Compound	Symmetry	Functional	Modulus of rigidity [GPa]	Young's modulus E [GPa]	lab value
Sc2MgO	P63/mmc, no. 194	r2SCAN	45	114	-
MoRe3	Fm-3m, no. 225	r2SCAN	130	349	-
Li4V7O12	P-1, no. 2	r2SCAN+U	83	205	-
NiAs-type TiAs	P63/mmc	r2SCAN	73	183	-
Sc4O	Cmce, no. 64	PBEsol	39	100	-
Nb4Ni5Sn5	I-4, no. 82	r2SCAN	71	182	-
Ag3Mg2SbO6	R-3c	r2SCAN	41	112	-
Zn5In2Te8	C2	r2SCAN+rVV10	21	54	-
2H-tungsten diselenide	P63/mmc, no. 194	r2SCAN+rVV10	38	92	WSe2 (P63/mmc): Young's modulus 258.6 GPa (monolayer)
Na2Ti6O13 (sodium hexatitanate)	C2/m, no. 12	r2SCAN	39	106	-
Sn3Sb4	R-3m, no. 166	r2SCAN+rVV10	27	68	-
Sr3Mg2Sb4	C2/m, no. 12	r2SCAN+rVV10	23	58	-